Simulation summary

| Formula | Symmetry | Case | Functional | Remark | Result |
|---|---|---|---|---|---|
| Pb3Si3N8 | C2 | - | SCAN | doubtful | density of states within about 0.4 eV of the Fermi energy 0.032 states/eV per atom |
| B2 cobalt aluminide | Pm-3m, cubic | neutral H in an interstitial position, 32-atom cell | GGA-PBE | doubtful | density of states within about 0.4 eV of the Fermi energy 0.468 states/eV per atom; spin polarization near the Fermi level 3.17 % |
| NbWSSe$_3$ | P3m1, trigonal | Mo-for-W substitution, 1 in 4 | r2SCAN+D3(BJ) | doubtful | density of states within about 0.4 eV of the Fermi energy 0.390 states/eV per atom |
| ordered Sn$_{0.25}$Si$_{0.25}$Ge$_{0.5}$ | R3m, rhombohedral | - | GGA-PBEsol | - | density of states within about 0.4 eV of the Fermi energy 0.071 states/eV per atom |
| TiNbAlC | P-3m1 | - | revPBE | - | density of states within about 0.4 eV of the Fermi energy 0.340 states/eV per atom |
| Ta$_2$VN$_3$ | P-6, hexagonal | - | AM05 | - | density of states within about 0.4 eV of the Fermi energy 0.283 states/eV per atom |
| PtPd$_2$NiGe$_4$ | Pm, monoclinic | As-for-Ge substitution (next to 2 Ni, 3 Pd and 1 Pt), 12.5% As | GGA-PBE | - | density of states within about 0.4 eV of the Fermi energy 0.356 states/eV per atom |
| HfTa$_2$NbC$_4$ | Cmmm, orthorhombic | - | BLYP | - | density of states within about 0.4 eV of the Fermi energy 0.315 states/eV per atom |
| Si$_2$CGe | P3m1, trigonal | - | PW91 | - | density of states within about 0.4 eV of the Fermi energy 0.202 states/eV per atom |
| RuCuAl$_4$ | P4/mmm, tetragonal | - | GGA-PBEsol | - | density of states within about 0.4 eV of the Fermi energy 0.372 states/eV per atom |
| titanium monosilicide (TiSi) | Cmmm, orthorhombic | - | r²SCAN | - | density of states within about 0.4 eV of the Fermi energy 0.535 states/eV per atom |
| TiNb$_2$Mo$_4$ | Cm, monoclinic | Hf-for-Nb substitution (14-fold site), 1 in 8 | DFT-LDA | - | density of states within about 0.4 eV of the Fermi energy 0.848 states/eV per atom |
| Ga$_3$AlN$_3$P | P3m1, trigonal | neutral vacancy on the Al sublattice, 32-atom cell | LAK | - | density of states within about 0.4 eV of the Fermi energy 0.081 states/eV per atom |
| IrPt3Si4 | Pm | Sb substituting for Si (site 4 of 4), 1 in 16 | r²SCAN | - | density of states within about 0.4 eV of the Fermi energy 0.230 states/eV per atom |
| Si$_5$C | I-4m2, tetragonal | N-for-C substitution, 1 in 5 | GGA-PBEsol | - | density of states within about 0.4 eV of the Fermi energy 0.137 states/eV per atom |
| Li$_4$MgHg$_2$Ge | R3m, rhombohedral | neutral vacancy on the Li sublattice (next to 3 Ge, 4 Hg, 4 Li and 3 Mg), 32-atom cell | GGA-PBE | - | density of states within about 0.4 eV of the Fermi energy 0.266 states/eV per atom |
| MoAl$_5$ | P-1, triclinic | Zn-for-Al substitution (next to 9 Al and 3 Mo), 1 in 30 | r²SCAN | - | density of states within about 0.4 eV of the Fermi energy 0.200 states/eV per atom |
| Hf$_2$SnTe$_6$ | P-3m1, trigonal | Bi-for-Sn substitution, 1 in 4 | optB88-vdW | - | density of states within about 0.4 eV of the Fermi energy 0.361 states/eV per atom |
| ZrMoIr$_2$Si$_2$ | Pmn2$_1$, orthorhombic | - | r²SCAN | - | density of states within about 0.4 eV of the Fermi energy 0.505 states/eV per atom |
| NiPtAs$_4$ | P2$_1$/c, monoclinic | Ge-for-As substitution (next to 1 As, 2 Ni and 1 Pt), 1 in 16 | GGA-PBE | - | density of states within about 0.4 eV of the Fermi energy 0.245 states/eV per atom |
| Ta$_3$Mo$_2$C$_5$ | C2/m, monoclinic | Nb-for-Ta substitution (site 1 of 2), 1 in 9 | GGA-PBEsol | doubtful: the cells may differ in a second way, such as a distortion that only some of them made, so their differences needn't come from the stated change | density of states within about 0.4 eV of the Fermi energy 0.379 states/eV per atom |
| iron triantimonide skutterudite | - | Bi-for-Sb substitution, 1 in 24 | GGA-PBEsol | - | density of states within about 0.4 eV of the Fermi energy 0.740 states/eV per atom; spin polarization near the Fermi level -57.37 %; total spin magnetic moment of the cell 7.229 Bohr magnetons; highest spin magnetic moment among all atomic sites 0.884 Bohr magnetons |
| V$_3$Sb$_2$ | R-3m, rhombohedral | - | DFT-LDA | - | density of states within about 0.4 eV of the Fermi energy 0.778 states/eV per atom |
| PtNiGe$_2$ (1 0 0) | Pmn2$_1$, orthorhombic | 3.6 Å film | GGA-PBEsol | - | density of states within about 0.4 eV of the Fermi energy 0.489 states/eV per atom |